With TASK, we obtain for a W vacancy near the interface of amorphous HfO2 on monolayer WSe2 (3.2 Å into the monolayer WSe2 from interface 2, at a site bonded to 6 Se) (remark: one site in one model; the carrier is trapped on other atoms nearby; a broken-symmetry spin state; the same calculation in HSE06 missed its lab check) a U_eff (q = -1) of 0.51 eV.

With HSE06 on r²SCAN geometries, we obtain for an O atom (bonded to 3 In and 1 Ga at 2.04 to 2.24 Å) in amorphous In-Ga-O with In:Ga = 3:1 (melt-quench model no. 6, without defects) (remark: such values missed their lab check; a learned potential made the glass) a ¹⁷O quadrupolar coupling constant C_Q of -2.63 MHz.

Calculations on a coherent rutile TiO2/SnO2 multilayer with periodic (101) stacking (alternating layers 3 and 1 cation planes thick, mechanically free) with PBEsol (remark: not checked against measurements; the rutile cell can't hold a distortion that may lower it) yield a ΔE relative to 0.75 TiO2 (rutile) + 0.25 SnO2 (rutile) of 56.6 meV per formula unit.

Calculations on vanadium on the aluminum site in normal spinel MgAl2O4 (using elemental reference phases for the atomic chemical potentials) with HSE06 (remark: a hybrid suits this metal reservoir poorly; not checked against measurements) yield a defect formation energy with EF halfway between the VBM and CBM of 1.10 eV, an energetically most favorable charge state, Fermi level halfway between VBM and CBM of 0.00 e, a defect formation energy of the +2 charge state for EF at the valence band edge of -2.63 eV, a defect formation energy of the +1 charge state for EF at the valence band edge of -1.63 eV, a defect formation energy of the 0 charge state for EF at the valence band edge of 1.10 eV and a defect formation energy of the -1 charge state for EF at the valence band edge of 6.17 eV.

Calculations on a K dopant on a Zn site in wurtzite zinc oxide (space group P63mc) (q = -1, defect density 1×10²⁰ cm⁻³, RTA at 300 K, without phonon-carrier scattering) with HSE06 (partly with r²SCAN force constants) + T-matrix and Boltzmann transport (remark: the same calculation in r2SCAN missed its lab check on dopants that give free carriers; the defect's scattering is probably a little low) yield a cut-off frequency below which phonon modes account for 50% of the lattice heat conduction of 1.8 THz and a phonon mean free path at 50% cumulative thermal conductivity of 120 nm.

Calculations on W diffusion along the coincidence interface of Ru(0001) with two sheets of graphene (matched at 13:16 surface cells, rotated by 13.9°, graphene strained by -1% and -1%) with r²SCAN+rVV10 (remark: the same calculation in r2SCAN missed its lab check; an idealized interface) yield a migration energy of the substitutional tungsten–ruthenium vacancy complex along [2-1-10] of 2.70 eV and a migration energy of the substitutional tungsten–ruthenium vacancy complex along [01-10] of 2.70 eV.

With r²SCAN, we obtain for a Ga atom (bonded to 4 O; 3.95 Å from the defect) at an O vacancy holding one H (charge +1; as H on metal; the missing O was bonded to 2 Ga and 1 Zn; nearest metals Ga at 1.7 Å, Zn at 2.2 Å, Ga at 2.2 Å, Zn at 2.8 Å and Ga at 3.2 Å) in amorphous In-Ga-Zn-O (In:Ga:Zn = 2:3:1) (remark: such values missed their lab check; a learned potential made the glass; includes a lasting rearrangement of the glass) a ⁷¹Ga quadrupole coupling C_Q (eQV_zz/h) of 13.3 MHz and a quadrupolar asymmetry parameter ηQ of 0.53.

With HSE06, we obtain for the complex formed by magnesium on the silicon site and silicon on the carbon site (Mg_Si–Si_C) in 4H-SiC (hexagonal (h) Si site and quasicubic (k) C site, spin moment 1 μB (q = +1) and 0 μB (q = 0), metastable at q = 0) (remark: it has rearranged away from the named sites; one charge is never the lowest (negative U); such energies were too low in their lab check) a vertical optical emission energy, conduction band to defect, charge +1 before capture of 1.53 eV, a vertical photoionisation energy for electron release from charge state 0 of 2.80 eV, a vertical photoluminescence energy for hole capture at charge 0 of 0.34 eV and an E_opt (vertical), hole photoionization to the valence band from charge +1 of 1.61 eV.

With HSE06 at r²SCAN's lattice, we obtain for Cl on Te's site next to P on Te's site in zinc-blende CdTe (space group F-43m) (charge 0, Cs symmetry, local vibrational mode: the highest of 4, mainly a stretch of Cd-P) a harmonic wavenumber for a supercell of 64 lattice sites with single-k-point sampling of 330 cm-1.

With RPBE+D4, we obtain for Al substituting for Mo at the coincidence interface of tetragonal MoSi2(110) with two sheets of graphene (one solute atom per 0.71 nm², matched at 4:13 surface cells, rotated by 13.9°, graphene strained by 2.1% and 1.8%) (remark: the same calculation in r2SCAN missed its lab check; an idealized interface, with no sites tried inside the graphene) a Rice-Wang ΔW_sep per solute, solute retained on the cleaved MoSi2 surface (< 0 embrittling) of -0.24 eV.

Calculations on germanium dangling bond with two Ge neighbors and one O neighbor, near the interface between Ge(001) and HfO2 (0.4 Å into the Ge from interface 2, the lower (001) face of Ge against HfO2, total charge 0, reaction: Ge• + H2O → Ge-OH + H) with r²SCAN+rVV10 (remark: one path at one site in one model; the released atom ends up bonded, not free; may include a change elsewhere in the stack; more than one step, with one saddle converged; not checked against measurements) yield an ETS relative to neutral DB + H2O(g) of 0.48 eV.

With r²SCAN, we obtain for the 14 O atoms (those within 4 Å of the defect) at an O vacancy holding one H (charge -1; as H on metal; the missing O was bonded to 3 Ga; nearest metals Ga at 2.0 Å, Ga at 2.0 Å, Ga at 2.6 Å, Ga at 2.7 Å and Ga at 3.0 Å) in Ga2O3 (amorphous) (remark: not checked against measurements; a learned potential made the glass; metals trap two of the electrons; without the cell's charged background, about 0.2 eV higher per unit of positive charge) a mean O 1s ΔBE (initial state, same atoms, defective minus defect-free) of -0.21 eV.